r²SCAN on HSE06 geometries gives a complex of substitutional N on the O site and substitutional N on the O site in magnesium monoxide [Fm-3m] (charge +2, spin 1, about D2h symmetry, nucleus: Mg with 4 O at 1.91 to 2.17 Å and 2 N at 2.01 to 2.03 Å, 2.01 Å from the atom with the most spin, mean of 2 alike) (remark: the isotropic part lacks core polarization) a ²⁵Mg Fermi contact term a_iso of 2.89 MHz and an anisotropic ²⁵Mg hyperfine coupling constant b (A∥ = a + 2b) of -0.48 MHz.